First-principles data

* TiVFeCo (F-43m): MACE-MPA-0 (machine-learned potential) bulk elastic modulus 161 GPa
* AlTe (Fm$\bar{3}$m): MACE-MPA-0 (machine-learned potential) bulk elastic modulus 37 GPa